Computed values

O vacancy near the interface of SiO2 on Si0.75Ge0.25(001) strained to Si, 5.6 Å deep in the a-SiO2 layer measured from interface 1, bonded to 2 Si
functional: TASK
remark: one site in one model; shallow levels aren't counted
sole stable charge state within the Si0.75Ge0.25 band gap: 0.00 e

Hf on Si's site near the interface of pseudomorphic Si0.75Ge0.25 on Si(001), 2.0 Å into the Si from interface 1, at a site bonded to 4 Si
functional: r²SCAN
remark: one site in one model; shallow levels aren't counted
sole stable charge state within the Si0.75Ge0.25 band gap: 0.00 e